monoclinic As2Se3 in No. 12, Ga_{As} defect, 4i site, CN = 6 (Se), mean d = 2.68 Å by DD-RSH-CAM -> nearest-neighbour Ga–Se distance, charge state 0 2.53 Å, Δr(Ga) from the lattice site, q = 0 0.05 Å
2H-MoSe2 in No. 194, Ga_{Mo} defect by r2SCAN+rVV10 -> nearest-neighbour Ga–Se distance, charge state -2 2.52 Å, Δr(Ga) from the lattice site, q = -2 0.09 Å